Simulation summary

monoclinic ZrO₂ (P2₁/c), substitutional lanthanum impurity at the zirconium site complexed with a substitutional tantalum impurity at the zirconium site (La_Zr–Ta_Zr), ground-state structure at each charge state q
functional: HSE06
remark: not checked against measurements
formation energy relative to the unstrained crystal at -1.5% hydrostatic volume strain, defect charge 0: 167 meV
formation energy relative to the unstrained crystal at +1.5% hydrostatic volume strain, defect charge 0: -187 meV
change in defect formation energy at -2% biaxial strain in the (001) plane for charge state 0: 239 meV
change in defect formation energy at +2% biaxial strain in the (001) plane for charge state 0: -325 meV
formation energy relative to the unstrained crystal at -1% strain under [100] uniaxial stress, defect charge 0: 51 meV
formation energy relative to the unstrained crystal at +1% strain under [100] uniaxial stress, defect charge 0: -59 meV

4H-SiC (P6₃mc), substitutional scandium impurity at the silicon site complexed with an interstitial oxygen atom (Sc_Si–Oᵢ), ground-state structure at each charge state q
functional: HSE06
remark: the spin is unsure; not checked against measurements
change in charged-state formation energy at E_F = VBM, q = +1, hydrostatic ΔV/V = -1.5%: 389 meV
change in charged-state formation energy at E_F = VBM, q = +1, hydrostatic ΔV/V = +1.5%: -379 meV
ΔE_form (-2% biaxial strain, (001) plane, q = +1, E_F at VBM): 1408 meV
ΔE_form (+2% biaxial strain, (001) plane, q = +1, E_F at VBM): -1195 meV
strain-induced shift in formation energy for the lowest-energy defect orientation, uniaxial stress along [100], -1% strain, q = +1, E_F = E_VBM: 223 meV
strain-induced shift in formation energy for the lowest-energy defect orientation, uniaxial stress along [100], +1% strain, q = +1, E_F = E_VBM: -278 meV

zinc-blende AlAs (F-43m), C on As's site next to Te on As's site, in its lowest form at each charge
functional: HSE06
remark: not checked against measurements
formation energy relative to the unstrained crystal at -1.5% hydrostatic volume strain, defect charge 0: -138 meV
formation energy relative to the unstrained crystal at +1.5% hydrostatic volume strain, defect charge 0: 132 meV
formation energy shift for q = 0 under -2% in-plane biaxial strain on (001), energetically preferred orientation: -204 meV
formation energy shift for q = 0 under +2% in-plane biaxial strain on (001), energetically preferred orientation: 164 meV
change in defect formation energy at -1% strain under uniaxial stress along [110] for charge state 0, most favorable orientation: -50 meV
change in defect formation energy at +1% strain under uniaxial stress along [110] for charge state 0, most favorable orientation: 33 meV

MgO, substitutional gallium impurity at the magnesium site complexed with a substitutional titanium impurity at the magnesium site (Ga_Mg–Ti_Mg), ground-state structure at each charge state q
functional: HSE06
remark: the pair may not be bound; the supercell may bias an open shell's anisotropy; not checked against measurements
change in charged-state formation energy at E_F = VBM, q = +2, hydrostatic ΔV/V = -1.5%: 49 meV
change in charged-state formation energy at E_F = VBM, q = +2, hydrostatic ΔV/V = +1.5%: -45 meV
E_f(ε) − E_f(0) for charge state q = +2 with E_F at the VBM, biaxial strain ε = -2% in the (001) plane, most favorable orientation: 169 meV
E_f(ε) − E_f(0) for charge state q = +2 with E_F at the VBM, biaxial strain ε = +2% in the (001) plane, most favorable orientation: -75 meV
strain-induced shift in formation energy for the lowest-energy defect orientation, uniaxial stress along [110], -1% strain, q = +2, E_F = E_VBM: 80 meV
strain-induced shift in formation energy for the lowest-energy defect orientation, uniaxial stress along [110], +1% strain, q = +2, E_F = E_VBM: 55 meV